Crystal	Symmetry	Theory	Shear modulus G [GPa]	Young's modulus E [GPa]
Ba4Ir6O19	I23	r2SCAN	48	128
YBiAl$_2$O$_6$	No. 11	r2SCAN	114	288
BaAl2Te4	Fddd	r²SCAN+rVV10	16	40
LiMg4RhF12	Cmm2	r2SCAN	45	117
Ba$_2$B$_2$O$_5$ (barium pyroborate)	No. 4	r2SCAN	21	56
BaMoO$_4$ (barium molybdate)	No. 33	r²SCAN+U	17	46
ThSiC2	I-42d	r2SCAN	81	209
Li$_2$Mg$_2$Mo$_3$O$_8$	No. 8	PBEsol	98	245
CsNi8Cu12Te4	P4/mmm	r²SCAN+rVV10	26	67
NaNb$_6$O$_5$(BO$_3$)$_2$	No. 164	r2SCAN	37	94
K2BaHgTe2	P-3m1	r²SCAN+rVV10	12	30
SrSc18Hf5N24	I4/mmm	r2SCAN	171	407
ordered CsMo$_3$Se$_{1.5}$S$_{1.5}$	No. 147	r²SCAN+rVV10	21	52
AuInTe$_2$	No. 122	r²SCAN+rVV10	15	42
IrSiTe	No. 61	r²SCAN+rVV10	102	249
Sb$_2$As$_2$OSe$_2$S$_3$	No. 2	r²SCAN+D4	13	32
CdBeS2	Pca21	r²SCAN+rVV10	35	90
GdBi$_{17}$Te$_{17}$Se$_{18}$S	No. 1	r²SCAN+rVV10	12	31
Li$_6$Mg$_5$Ni$_{14}$Cu$_4$Bi$_{16}$	No. 166	r²SCAN+rVV10	33	85
Ta$_3$Ru$_8$Al$_5$	No. 221	r2SCAN	134	341
ordered SrTe$_{0.5}$Se$_{0.5}$	No. 166	r2SCAN	26	63
Ti$_5$Al$_3$Bi	No. 139	r2SCAN	44	115
Mn$_2$Sc$_3$AlO$_8$	No. 198	r²SCAN+U	73	190
BeGa$_2$GeAs$_4$	No. 121	r2SCAN	52	127